Calculated properties

At the PBEsol+U level, monoclinic Ir3TiO8 (C2/m) shows a volume of 10.7 Å³/atom.

According to MACE-MPA-0 (machine-learned potential), AlB2-type VB2 (P6/mmm) (remark: without LO-TO splitting) has a highest zone-center phonon frequency of 891 cm-1.

At the LAK level, tetragonal SnNiCoSi (P4mm) shows a mean Fermi velocity of 3.634 10⁵ m/s.

According to PET-OMat-S (machine-learned potential), MnNiGeSn (F-43m) (remark: without LO-TO splitting) has a highest zone-center phonon frequency of 155 cm-1.

At the HSE06@PBE level, K6ZnTe4 (P63mc) (on the lattice of K6CdTe4) shows a computed band gap of 2.21 eV.

At the DFT (PBE) level, tetragonal Ni6PtMn (P4/mmm) shows a formation energy of -0.08 eV/atom.

At the DFT (PBE) level, InAlPAs (Pmm2) (+3% biaxial strain in the (001) plane) shows an energy relative to the unstrained cell of 12.23 meV/atom and a mean in-plane stress, positive in tension of 2.627 GPa.

According to DFT (PBE), CoCuAl2 (P4/mmm) has a lowest optical phonon at the zone centre (negative if imaginary) of 149.5 cm⁻¹.

According to SevenNet-l3i5+D3(BJ) (machine-learned potential), InAgSi2O6 (I-42m) (at 4 GPa) has a volume of 9.0 Å³/atom.

Measurements on unstrained SiO2 (β-quartz, P6222) find a = 5.01, c = 5.446 Å and a density of 2.53 g/cm³ (high-temperature phase). According to DFT (r2SCAN), high quartz (SiO2) (uniaxial strain ∥ [1-100]: +3%) has a lattice constant a of 5.172 Å, a lattice constant c of 5.454 Å, a density of 2.409 g/cm³, a mean distance to the nearest neighbour of 1.612 Å, a shortest distance from O to its first shell of neighbours of 1.608 Å and a longest distance from O to its first shell of neighbours of 1.615 Å.

According to DFT (PBEsol), KLiBi2O6 (R32) (-3% uniaxial strain along [1-100]) has a mean transverse strain of 0.858 %.

According to PBE+D3(BJ), tetragonal Sb2S (P4/nmm) has a density of 6.497 g/cm³, a mean distance to the nearest neighbour of 2.885 Å, a lattice constant a of 3.724 Å, a lattice constant c of 10.16 Å and a mean distance from the S site to its 4 nearest neighbours of 2.783 Å.

At the HSE06+D3(BJ) level, monoclinic Si5GeN8 (Pm) shows a computed band gap of 5.48 eV.

According to DFT-LDA, monoclinic Ga3In5Te3Se5 (Cm) (uniaxial strain ∥ [010]: -3%, transverse dimensions constant) has a hole mass (harmonic mean over directions) of 0.106 m_e, an energy relative to the unstrained cell of 6.217 meV/atom and a uniaxial stress, positive in tension of -2.401 GPa.

In experiments on BiAgSe2 (P-3m1), the formation enthalpy is -94.1 kJ/mol (298 K, EMF). At the DFT (PBE) level, rhombohedral BiAgSe2 (remark: doubtful: it includes the strain energy of another functional's geometry) shows a formation energy of -0.24 eV/atom.

At the PW91 level, tetragonal Pt2Ti2GeSi (P-4m2) (remark: doubtful) shows a mean electron effective mass of 0.57 m_e.